DFT results

carbon in Fd-3m, copper on a lattice site (Cu_C), charge -1, spin 1, about C2v symmetry, nucleus: C with 3 C at 1.50 Å and 1 Cu at 1.81 Å, 1.81 Å from the atom with the most spin, mean of 2 alike by r2SCAN on HSE06 geometries (remark: in a test radical the isotropic part was over 25% off the all-electron value) => carbon-13 contact hyperfine coupling 49.6 MHz, axial component b of the carbon-13 hyperfine tensor (A∥ = a + 2b) 21.3 MHz
amorphous oxide with a metal composition of In:Ga:Zn = 2:1:1, In atom (with a share of the trapped electrons; neighbours O at 2.17, 2.18 and 2.44 Å; H at 2.10 Å; nearest metal In at 3.03 Å; 1.89 Å from the defect) at an O vacancy holding one H (charge -1; as H on metal; the missing O was bonded to 2 In and 1 Ga; nearest metals In at 1.9 Å, Ga at 2.1 Å, In at 2.3 Å, Zn at 2.7 Å and Zn at 3.2 Å) by LAK ΔSCF on r2SCAN geometries (remark: not checked against measurements; a learned potential made the glass; it may ionize in a larger cell; metals trap two of the electrons, and in HSE06 such forms are almost never as stable as charge +1; without the cell's charged background, about 0.2 eV higher per unit of positive charge) => In 3d core-level binding energy shift relative to the In average in the defect-free film -0.42 eV
monoclinic hafnium(IV) oxide, molybdenum interstitial defect (Mo_i), net spin 1 μB at charge +3 and 2 μB at charge +2, in a metastable form at charge +3 by HISS (remark: such values missed their lab check) => 0 K emission peak width (FWHM) for capture of a CBM electron by the +3 charge state 0.54 eV
EtI adsorbed on amorphous SiO2 with 2.1 OSiMe3 and 2.1 OH per nm², coverage 0.69 per nm², intact by r2SCAN+rVV10 (remark: distant slab atoms move, so it may depend on the cell's size; one small patch, and a learned potential made the glass; the surface is metastable, as it has a lower form) => surface deformation energy 0.06 eV, adsorbate distortion energy 0.00 eV, adsorbate-slab interaction energy, excluding deformation energies -0.54 eV, nonlocal correlation contribution to the adsorption energy (dispersion) -0.33 eV
free-standing (101) slab of tetragonal (P42/nmc) HfO2 with 6 cation layers, indexed on a 3.6 × 3.6 × 5.2 Å cell, bare, doped with 1 Nb for Hf and 1 N for O per 45 Å² cell, dopants in the outermost cation layer by LDA on r2SCAN+rVV10 geometries (remark: the same calculation in r2SCAN+rVV10 missed its lab check; the doped film is only metastable; the doped film is only metastable with the dopants in the middle) => segregation energy from the film's middle (negative if favorable) -0.260 eV per Nb
monolayer GeSe (SnS type), at +2% biaxial strain, relaxed from a polar start by LDA (remark: not checked against measurements) => 2D stress in the armchair direction (tensile positive) 1.06 N/m, in-plane 2D stress along zigzag (negative if compressive) 1.56 N/m
isolated neutral C–Fe diatomic system, lowest electronic state found, spin-unrestricted by scalar-relativistic r2SCAN => expectation value of S² at a separation of 0.35 Å 0.00, expectation value of S² at a separation of 0.4 Å 0.00, expectation value of S² at a separation of 0.45 Å 2.00, expectation value of S² at a separation of 0.5 Å 2.00, expectation value of S² at a separation of 0.6 Å 0.76, expectation value of S² at a separation of 0.7 Å 0.19
polar o-ZrO2 co-doped on the cation sublattice with Al (3.12%) and Ta (3.12%), stress-free, one quasi-random Zr30AlTaO64 cell, uniform polarization reversal through the tetragonal structure by LDA (remark: not checked against measurements) => polarization switching barrier 30.4 meV per formula unit, energy of the polarization-reversed state with respect to the starting state, for a fixed dopant arrangement 0.2 meV per formula unit, ferroelectric polarization P_s along c, half of the total reversal 2P_s 54.3 μC/cm2
cobalt metal in P63/mmc, (01-16) face, unreconstructed, vicinal to (0001) by PBEsol (remark: not checked against measurements) => work function Φ 4.67 eV [measured: Co (hcp, P63/mmc): work function = 5 eV]
Ru(EtCp)2 adsorbed on 4H-SiC(0001), with one OH on each top Si atom, coverage 1.02 per nm², intact by r2SCAN+rVV10 (remark: an idealized termination) => closest nonbonded H···H contact between adsorbate and surface 2.08 angstrom
a 5-layer stack of WSe2 in AbA CaC BcB CbC BcB stacking, sites lettered from the bottom, anions in capitals by LDA (remark: not checked against measurements) => average electrostatic potential at the atoms of layer 2 relative to those of layer 1 (layers numbered from the bottom) 77.6 mV, average electrostatic potential at the atoms of layer 3 relative to those of layer 2 (layers numbered from the bottom) 64.1 mV, average electrostatic potential at the atoms of layer 4 relative to those of layer 3 (layers numbered from the bottom) 1.2 mV, average electrostatic potential at the atoms of layer 5 relative to those of layer 4 (layers numbered from the bottom) -13.1 mV
amorphous oxide with a metal composition of In:Ga:Zn = 1:3:2, O atom (neighbours Ga at 1.79 Å (which has 4 O), Zn at 1.88 Å (4 O), Zn at 1.97 Å (4 O); 2.54 Å from the defect) at interstitial H (charge 0; as H on metal; nearest metals Zn at 1.8 Å, Ga at 2.4 Å, Ga at 2.6 Å, Ga at 3.1 Å and Ga at 3.3 Å) by r²SCAN (remark: a learned potential made the glass; this form is never the stable one in HSE06) => local s spin magnetization inside the PAW sphere 0.003 electrons, p-orbital spin population in the atom's PAW sphere 0.097 electrons
gaseous W(NH2)2, name: diamidotungsten by r2SCAN-D4//ωB97X-D3(BJ) (remark: not checked against measurements; a ground state's spin is unsure) => vertical ionization energy 7.34 eV, adiabatic ionisation energy 6.38 eV, EA_vert 0.43 eV, adiabatic electron affinity 0.46 eV
bare Cu(111), reaction AlMe2(OiPr) → C5H12AlO* + H* (by C-H scission; AlMe2(OiPr) = isopropoxodimethylaluminium) at a full inhibitor layer of butanethiol (bound by BuSH → C4H9S* + ½ H2; 6.1 per nm²), 1.48 nm² cell, gas at 10 Pa by transition-state theory on r2SCAN+rVV10 (remark: not checked against measurements; a surface atom is drawn up, over an unknown barrier; from a constrained structure, not a true saddle; with estimated vibrations) => Arrhenius activation energy E_a with the adsorbed state as initial state, T = 250 °C 2.98 eV, log10 A (s⁻¹), reaction from the adsorbed state, 250 °C 12.1, log10 k_fwd (k_fwd in s⁻¹, adsorbed reactant) at 250 °C -16.6, log10 of the reaction probability at 250 °C -31.7
amorphous In-Ga-Zn oxide (In:Ga:Zn = 1:3:6), O atom (bonded to 1 Ga and 3 Zn; 2.67 Å from the defect) at an O vacancy holding one H (charge -1; as H on metal; the missing O was bonded to 1 Ga and 2 Zn; nearest metals Ga at 1.5 Å, Zn at 1.7 Å, Zn at 1.8 Å, Zn at 2.7 Å and Ga at 3.3 Å) by HSE06 on r2SCAN geometries (remark: such values missed their lab check; a learned potential made the glass; metals trap two of the electrons, and in HSE06 such forms are almost never as stable as charge +1) => electric quadrupole coupling constant C_Q of the O-17 nucleus 3.63 MHz
isolated slab with 5 metal-atom layers built from bulk ferroelectric Pca21 Hf0.5Zr0.5O2 in the (111) orientation, polar axis c, Hf and Zr in alternate planes, at -3% biaxial strain, with 1 × (OH⁻ added on the positive face and H⁺ added on the negative face) per 43 Å² cell by r2SCAN+rVV10 (remark: not checked against measurements; sensitive to the arrangement of H; the k-mesh can miss a band edge) => electron affinity E_vac − E_C (bulk E_C, surface with positive bound polarization charge) 2.13 eV, E_ea relative to the bulk conduction-band edge (negatively polarised face) 2.06 eV
[Hf(C3H6NO2)(OH)3(H2O)](aq), distorted octahedral, singlet, ligand bound by 1 amine N and 1 carboxyl O; ligand, in any protonation state: β-alaninate by B3LYP-D4/C-PCM with no outer waters => distance from the Hf center to the coordinated carboxyl oxygen 2.126 angstrom, r(Hf–N_amine) 2.387 angstrom, minimum hafnium–oxygen bond length to an OH ligand 2.002 angstrom, length of the longest hafnium–hydroxide bond 2.025 angstrom, Hf–OH2 bond length 2.349 angstrom
gas-phase dissociative ionization e⁻ + MoCp(CO)(NO) → MoCp(NO) + CO⁺ + 2 e⁻ by B2GP-PLYP-D3(BJ)//ωB97X-D3(BJ) (remark: not checked against measurements; the double hybrid and the other functionals disagree; a ground state's spin is unsure) => 0 K thermochemical threshold energy 17.19 eV
a-InGaZnO4 (6.9 OH/nm²), B atom (bonded to 3 Cl, and to O of the surface) of intact adsorbed BCl3, coverage 0.86 per nm² by r2SCAN on r2SCAN+rVV10 geometries (remark: one small patch, and a learned potential made the glass; the surface is metastable, as it has a lower form; a bond of the surface opens) => initial-state Bader charge of B (no core hole) 2.13 e, final-state Bader charge of B, including the core-hole charge 1.11 e, Bader electrons gained by the adsorbate upon core-hole creation (overestimates the charge transfer) 0.50
the intermediate in the aqueous cleavage of the Si-O bond of Si(OSiH3)3-OSiH3 (a cluster model of SiO2) by OH⁻, 3 further explicit waters, etchant at 1 mol/L, associative path; at this point: adduct by B3LYP-D4/C-PCM => Si-O bond distance (bond to the leaving group) 1.698 angstrom
gaseous GaH(OtBu), name: (tert-butoxo)hydridogallium by ωB97X-D3(BJ) => Ga–H distance (center to ligand) 1.599 angstrom, Ga–O separation 1.793 angstrom, H–Ga–O angle 112 degrees
N2O adsorbed on bare InP(110), coverage 0.68 per nm², intact by r2SCAN+rVV10 (remark: at best metastable, as a reacted form is lower in r2SCAN+rVV10) => shortest bond from adsorbate N to surface In 2.65 angstrom, largest change in N-O bond length on adsorption -0.010 angstrom, largest Δd(N-N) on adsorption 0.000 angstrom
short-circuited capacitor of tetragonal P4mm BaTiO3(001) with Ni-terminated NiAl(001) electrodes, 16 cation planes thick, ending in TiO2 below and BaO above, CsCl-type NiAl strained to fit the film, abrupt single-domain model, polarized toward the top interface by r2SCAN+rVV10 (remark: not checked against measurements; a band edge is near the Fermi level in r2SCAN+rVV10, so carriers may spill into the film) => out-of-plane internal field E_int in the film (positive if parallel to the polarization) -0.1 MV/cm
Σ57 (871)[-111] symmetric tilt boundary of a bcc tungsten bicrystal by PBEsol (remark: the same calculation in r2SCAN missed its lab check) => grain boundary energy per unit area 1.984 J m-2
electron-induced cleavage of a free Zr(NH2)3 molecule into neutral Zr(NH2)2, the NH2⁺ fragment ion and 2 outgoing electrons by r2SCAN-D4//ωB97X-D3(BJ) (remark: not checked against measurements; a ground state's spin is unsure) => 0 K thermochemical threshold energy 15.49 eV
gaseous OsOCl⁺, cation of: chlorooxoosmium by ωB97M-V//ωB97X-D3(BJ) (remark: a ground state's spin is unsure) => spin degeneracy of the electronic ground state 3
amorphous WO3 slab with a surface OH density of 4.1 per nm², modeling the native oxide on tungsten, reaction SiMe3(NMe2) → SiC5H15N(H)* (in which the surface's O-H bond parts, with what it took from the surface in brackets; SiMe3(NMe2) = (dimethylamino)trimethylsilane), 1.46 nm² cell, gas at 10 Pa by transition-state theory on ωB97M-V//r2SCAN+rVV10 (remark: r2SCAN+rVV10 missed its lab check on sticking probabilities; no saddle was found; one patch of a glass that a learned potential made; the product can fall back, so it assumes a further step that takes 1 s) => log10 of the net rate per site in s⁻¹ at 150 °C, ignoring competing reactions 3.9, log10 of the net rate per site in s⁻¹ at 250 °C, ignoring competing reactions 0.5, log10 of the net rate per site in s⁻¹ at 350 °C, ignoring competing reactions -1.9, log10 of the net rate per site in s⁻¹ at 450 °C, ignoring competing reactions -3.6
uncovered W(110) compared with a SiOCH surrogate, methylated amorphous SiO2 carrying 2.8 Si-bound CH3 and 1.4 OH per nm², initial uptake of pentakis(dimethylamido)tantalum after the inhibitor aniline (100 Pa; a layer with a one-molecule gap in each cell wherever it stays), precursor at 10 Pa by transition-state theory on r2SCAN+rVV10 (no better than guessing on published processes) (remark: this method missed its lab check on sticking probabilities; first steps on ideal surfaces, not a film's selectivity; one patch of a glass that a learned potential made; the limits are for a further step that takes 1 s or no time; the slab may have a lower form; this approach missed its lab check on selectivity; uptake on SiOCH is rough; uptake on W(110) is rough) => lower limit of log10 r_uptake(W(110)) − log10 r_uptake(SiOCH) at 150 °C -7.1, lower limit of log10 r_uptake(W(110)) − log10 r_uptake(SiOCH) at 250 °C -9.9, lower limit of log10 r_uptake(W(110)) − log10 r_uptake(SiOCH) at 350 °C -11.8, upper end of the range of log10(rate on W(110) / rate on SiOCH) for uptake at 150 °C -5.6, upper end of the range of log10(rate on W(110) / rate on SiOCH) for uptake at 250 °C -6.5, upper end of the range of log10(rate on W(110) / rate on SiOCH) for uptake at 350 °C -7.0
gaseous AlBr3, name: aluminium tribromide by ωB97X-D3(BJ) => zero point energy (ZPE) 0.102 eV
H-saturated Ge(100)-2×1 (two H per dimer, one on each Ge), band of the C-H stretch of CH3 bonded to N (the higher in wavenumber of 2 such; 2 modes per cell) at the reacting site after the step Ge-H* + SiMe3(NMe2) → Ge-NMe2* + SiHMe3, 1.3 nm² cell by rev-vdW-DF2 (remark: not checked against measurements; the product may have lower forms) => per-cell infrared absorption intensity for light polarized normal to the surface 32 km/mol
amorphous MoO3 with 4.1 OH per nm² (a model of molybdenum's native oxide), reaction O-H* + hexyne → O-(hexyne·H)* (hexyne = 3-hexyne), 1.46 nm² cell by optB88-vdW//r2SCAN+rVV10 (remark: not checked against measurements; a structure isn't fully relaxed; one patch of a glass that a learned potential made) => adsorbed-product state energy with respect to the isolated reactants (with annealing of the surface) -1.90 eV
fcc calcium metal, r2SCAN structure by HSE06 + Boltzmann transport with a constant relaxation time (remark: the same calculation in r2SCAN missed its lab check on Hall coefficients for a constant mean free path) => low-field Hall coefficient R_0 at T = 295 K -3.15 ×10⁻¹⁰ m³/C